vdW-DF3-opt2 gives Sr6ZrO8 (space group Fm-3m) an average volume per atom of 17.3 Å³/atom.

SevenNet-0 (machine-learned potential) gives Nb1 W3 (space group #71) (at 2 gigapascals) an average volume per atom of 16.5 Å³/atom.

CHGNet 0.3.0 (machine-learned potential) predicts that Al1 Ga2 P3 (space group #156) (ε_biax = +1% in the (0001) plane) has an average volume per atom of 21.0 Å³/atom.

r2SCAN+rVV10 predicts that TiZrNi (space group I4mm) has an average volume per atom of 16.3 Å³/atom.

GGA-PBEsol gives In1 P1 S1 (space group #11) an average volume per atom of 20.0 Å³/atom.

r²SCAN predicts that Au2 Cr1 Fe1 Pd8 (space group #69) (remark: not the ground state) has an average volume per atom of 15.2 Å³/atom.

r²SCAN predicts that Cs1 N4 Rb1 V2 (space group #216) ([110] axis strained uniaxially by +2%) has an average volume per atom of 17.9 Å³/atom.

SevenNet-l3i5 (machine-learned potential) predicts that B4 Mo1 Ta2 (space group #71) has an average volume per atom of 10.3 Å³/atom.